Calculated properties

G0W0@ωB97X-D3(BJ)//ωB97X-D3(BJ) run on gaseous CoCp(PH3), name: (cyclopentadienyl)(phosphine)cobalt (remark: not checked against measurements) finished: ionization energy of occupied level 1, counted from the highest, degenerate levels grouped = 6.6 eV, ionization energy of occupied level 2, counted from the highest, degenerate levels grouped = 6.9 eV, ionization energy of occupied level 3, counted from the highest, degenerate levels grouped = 7.0 eV, ionization energy of occupied level 4, counted from the highest, degenerate levels grouped = 7.2 eV, ionization energy of occupied level 5, counted from the highest, degenerate levels grouped = 7.4 eV, ionization energy of occupied level 6, counted from the highest, degenerate levels grouped = 8.2 eV
G0W0@ωB97X-D3(BJ)//ωB97X-D3(BJ) run on gaseous LuMe, name: methyllutetium (remark: not checked against measurements) finished: ionization energy of occupied level 1, counted from the highest, degenerate levels grouped = 6.4 eV, ionization energy of occupied level 2, counted from the highest, degenerate levels grouped = 9.6 eV, ionization energy of occupied level 3, counted from the highest, degenerate levels grouped = 13.3 eV, ionization energy of occupied level 4, counted from the highest, degenerate levels grouped = 16.5 eV, ionization energy of occupied level 5, counted from the highest, degenerate levels grouped = 16.8 eV, ionization energy of occupied level 6, counted from the highest, degenerate levels grouped = 21.1 eV
G0W0@ωB97X-D3(BJ)//ωB97X-D3(BJ) run on gaseous HfF3Cl, name: chlorotrifluorohafnium (remark: not checked against measurements) finished: ionization energy of occupied level 1, counted from the highest, degenerate levels grouped = 12.8 eV, ionization energy of occupied level 2, counted from the highest, degenerate levels grouped = 13.8 eV, ionization energy of occupied level 3, counted from the highest, degenerate levels grouped = 15.4 eV, ionization energy of occupied level 4, counted from the highest, degenerate levels grouped = 16.0 eV, ionization energy of occupied level 5, counted from the highest, degenerate levels grouped = 16.6 eV, ionization energy of occupied level 6, counted from the highest, degenerate levels grouped = 25.2 eV
G0W0@ωB97X-D3(BJ)//ωB97X-D3(BJ) run on gaseous SiH2, name: silylene finished: ionization energy of occupied level 1, counted from the highest, degenerate levels grouped = 9.5 eV, ionization energy of occupied level 2, counted from the highest, degenerate levels grouped = 12.2 eV, ionization energy of occupied level 3, counted from the highest, degenerate levels grouped = 17.3 eV
G0W0@ωB97X-D3(BJ)//ωB97X-D3(BJ) run on gaseous GaEt, name: ethylgallium finished: ionization energy of occupied level 1, counted from the highest, degenerate levels grouped = 7.6 eV
G0W0@ωB97X-D3(BJ)//ωB97X-D3(BJ) run on gaseous CrH, name: chromium monohydride (remark: not checked against measurements) finished: ionization energy of occupied level 1, counted from the highest, degenerate levels grouped = 7.5 eV, ionization energy of occupied level 2, counted from the highest, degenerate levels grouped = 8.5 eV, ionization energy of occupied level 3, counted from the highest, degenerate levels grouped = 9.4 eV, ionization energy of occupied level 4, counted from the highest, degenerate levels grouped = 9.8 eV
G0W0@ωB97X-D3(BJ)//ωB97X-D3(BJ) run on gaseous ZrCl4, name: zirconium tetrachloride (remark: not checked against measurements) finished: ionization energy of occupied level 1, counted from the highest, degenerate levels grouped = 12.1 eV, ionization energy of occupied level 2, counted from the highest, degenerate levels grouped = 12.8 eV, ionization energy of occupied level 3, counted from the highest, degenerate levels grouped = 13.3 eV, ionization energy of occupied level 4, counted from the highest, degenerate levels grouped = 13.6 eV, ionization energy of occupied level 5, counted from the highest, degenerate levels grouped = 13.8 eV, ionization energy of occupied level 6, counted from the highest, degenerate levels grouped = 24.8 eV
G0W0@ωB97X-D3(BJ)//ωB97X-D3(BJ) run on gaseous Sn(NMe2), name: (dimethylamido)tin (remark: not checked against measurements) finished: ionization energy of occupied level 1, counted from the highest, degenerate levels grouped = 6.5 eV, ionization energy of occupied level 2, counted from the highest, degenerate levels grouped = 8.5 eV, ionization energy of occupied level 3, counted from the highest, degenerate levels grouped = 9.8 eV, ionization energy of occupied level 4, counted from the highest, degenerate levels grouped = 10.3 eV, ionization energy of occupied level 5, counted from the highest, degenerate levels grouped = 13.1 eV, ionization energy of occupied level 6, counted from the highest, degenerate levels grouped = 13.2 eV
G0W0@ωB97X-D3(BJ)//ωB97X-D3(BJ) run on gaseous ZrCl3(NMe2), name: trichloro(dimethylamido)zirconium (remark: not checked against measurements) finished: ionization energy of occupied level 1, counted from the highest, degenerate levels grouped = 9.6 eV, ionization energy of occupied level 2, counted from the highest, degenerate levels grouped = 11.5 eV, ionization energy of occupied level 3, counted from the highest, degenerate levels grouped = 11.7 eV, ionization energy of occupied level 4, counted from the highest, degenerate levels grouped = 11.8 eV, ionization energy of occupied level 5, counted from the highest, degenerate levels grouped = 11.9 eV, ionization energy of occupied level 6, counted from the highest, degenerate levels grouped = 12.3 eV
G0W0@ωB97X-D3(BJ)//ωB97X-D3(BJ) run on gaseous TeCl(SH), name: chloro(sulfanyl)tellurium finished: ionization energy of occupied level 1, counted from the highest, degenerate levels grouped = 8.7 eV
G0W0@ωB97X-D3(BJ)//ωB97X-D3(BJ) run on gaseous As(OMe)2, name: dimethoxoarsenic (remark: not checked against measurements) finished: ionization energy of occupied level 1, counted from the highest, degenerate levels grouped = 8.0 eV, ionization energy of occupied level 2, counted from the highest, degenerate levels grouped = 10.3 eV, ionization energy of occupied level 3, counted from the highest, degenerate levels grouped = 10.8 eV, ionization energy of occupied level 4, counted from the highest, degenerate levels grouped = 10.9 eV, ionization energy of occupied level 5, counted from the highest, degenerate levels grouped = 11.8 eV, ionization energy of occupied level 6, counted from the highest, degenerate levels grouped = 11.9 eV
G0W0@ωB97X-D3(BJ)//ωB97X-D3(BJ) run on gaseous Sn(SH), name: (sulfanyl)tin (remark: not checked against measurements) finished: ionization energy of occupied level 1, counted from the highest, degenerate levels grouped = 7.1 eV, ionization energy of occupied level 2, counted from the highest, degenerate levels grouped = 9.7 eV, ionization energy of occupied level 3, counted from the highest, degenerate levels grouped = 9.9 eV, ionization energy of occupied level 4, counted from the highest, degenerate levels grouped = 12.9 eV, ionization energy of occupied level 5, counted from the highest, degenerate levels grouped = 13.3 eV, ionization energy of occupied level 6, counted from the highest, degenerate levels grouped = 14.6 eV
G0W0@ωB97X-D3(BJ)//ωB97X-D3(BJ) run on gaseous AlH2(nBu), name: butyldihydridoaluminium finished: ionization energy of occupied level 1, counted from the highest, degenerate levels grouped = 9.8 eV
G0W0@ωB97X-D3(BJ)//ωB97X-D3(BJ) run on gaseous AuMe2, name: dimethylgold (remark: not checked against measurements) finished: ionization energy of occupied level 1, counted from the highest, degenerate levels grouped = 8.3 eV, ionization energy of occupied level 2, counted from the highest, degenerate levels grouped = 9.5 eV, ionization energy of occupied level 3, counted from the highest, degenerate levels grouped = 9.8 eV, ionization energy of occupied level 4, counted from the highest, degenerate levels grouped = 10.9 eV, ionization energy of occupied level 5, counted from the highest, degenerate levels grouped = 11.1 eV, ionization energy of occupied level 6, counted from the highest, degenerate levels grouped = 11.3 eV
G0W0@ωB97X-D3(BJ)//ωB97X-D3(BJ) run on gaseous Ge(NH2)2, name: diamidogermanium finished: ionization energy of occupied level 1, counted from the highest, degenerate levels grouped = 9.4 eV, ionization energy of occupied level 2, counted from the highest, degenerate levels grouped = 9.4 eV, ionization energy of occupied level 3, counted from the highest, degenerate levels grouped = 10.6 eV, ionization energy of occupied level 4, counted from the highest, degenerate levels grouped = 13.4 eV, ionization energy of occupied level 5, counted from the highest, degenerate levels grouped = 16.2 eV, ionization energy of occupied level 6, counted from the highest, degenerate levels grouped = 16.8 eV
G0W0@ωB97X-D3(BJ)//ωB97X-D3(BJ) run on gaseous InEtCl, name: chloro(ethyl)indium (remark: not checked against measurements) finished: ionization energy of occupied level 1, counted from the highest, degenerate levels grouped = 7.9 eV, ionization energy of occupied level 2, counted from the highest, degenerate levels grouped = 9.8 eV, ionization energy of occupied level 3, counted from the highest, degenerate levels grouped = 10.6 eV, ionization energy of occupied level 4, counted from the highest, degenerate levels grouped = 10.8 eV, ionization energy of occupied level 5, counted from the highest, degenerate levels grouped = 12.8 eV, ionization energy of occupied level 6, counted from the highest, degenerate levels grouped = 13.0 eV